Calculated properties

According to LDA, Bi on the Cd site (Bi_Cd) in CdHg2S5Zn2 (R3m) (substitution level 1/4) has a calculated widest gap near the Fermi level of 0.232 eV and a calculated gap between filled and empty levels of 0.000 eV.